First-principles data

Within PBE, neutral Si<sub>i</sub> in ordered Ge<sub>0.5</sub>Si<sub>0.5</sub>S<sub>2</sub> [I-4, No. 82] (30-site supercell, all Δμ = 0 relative to the elemental phases) is found to have an energy of formation of 1.94 eV.
A neutral N vacancy in Ca2NI [R-3m] (28-atom cell, from the pure elements) was studied in LDA (remark: doubtful: it includes the strain energy of another functional's geometry), where its energy of formation equals 3.84 eV.
Within LDA, neutral W<sub>Mo</sub> (site 2 of 2) in ordered W<sub>0.5</sub>Mo<sub>0.5</sub>S<sub>0.25</sub>Se<sub>1.75</sub> [P3m1, No. 156] (36-site supercell, all Δμ = 0 relative to the elemental phases) (remark: doubtful: it includes the strain energy of another functional's geometry) is found to have an energy of formation of 0.47 eV.
Within rev-vdW-DF2, neutral V<sub>Se</sub> (site 2 of 4) in ordered W<sub>0.75</sub>Mo<sub>0.25</sub>Se<sub>2</sub> [Pmm2, No. 25] (24-site supercell, all Δμ = 0 relative to the elemental phases) is found to have an energy of formation of 3.09 eV.
Within PBEsol, neutral V<sub>N</sub> (site 2 of 4) in ordered Ga<sub>0.75</sub>Al<sub>0.25</sub>N [P3m1, No. 156] (+3% biaxial (0001) strain, 32-atom supercell, elemental reference states) is found to have an energy of formation of 3.54 eV.
Neutral V<sub>Cr</sub> in a sheet of CrSiTe<sub>3</sub> (30-site supercell, all Δμ = 0 relative to the elemental phases) was studied in SevenNet-0+D3(BJ) (machine-learned potential), where its energy of formation equals 1.56 eV.
Within PBEsol, neutral V<sub>As</sub> in Ga<sub>6</sub>P<sub>5</sub>As [P3m1, No. 156] (48-site supercell, all Δμ = 0 relative to the elemental phases) is found to have an energy of formation of 2.89 eV.
Within r2SCAN, neutral V<sub>S</sub> (site 1 of 3) in a sheet of ordered HfS<sub>1.5</sub>Se<sub>0.5</sub> (36-site supercell, all Δμ = 0 relative to the elemental phases) is found to have an energy of formation of 4.16 eV.
Within PBE+D3(BJ), neutral Te<sub>Sb</sub> (site 3 of 4) in ordered Sb<sub>2</sub>Se<sub>1.5</sub>Te<sub>1.5</sub> [P1, No. 1] (30-site supercell, all Δμ = 0 relative to the elemental phases) (remark: doubtful: it includes the strain energy of another functional's geometry) is found to have an energy of formation of 0.98 eV.
A neutral Al vacancy in AlB2P3 [P3m1] (24-atom cell, from the pure elements) was studied in PET-OMat-S+D3(BJ) (machine-learned potential), where its energy of formation equals 1.22 eV.
A neutral Hf vacancy (site 2 of 2) in HfC [P63mc] (32-atom cell, C-rich) was studied in revPBE (remark: doubtful: it includes the strain energy of another functional's geometry), where its energy of formation equals 7.39 eV.
Neutral P<sub>i</sub> in In<sub>5</sub>GaP<sub>4</sub>As<sub>2</sub> [P1, No. 1] (24-site supercell, all Δμ = 0 relative to the elemental phases) was studied in MACE-MPA-0 (machine-learned potential), where its energy of formation equals 2.02 eV.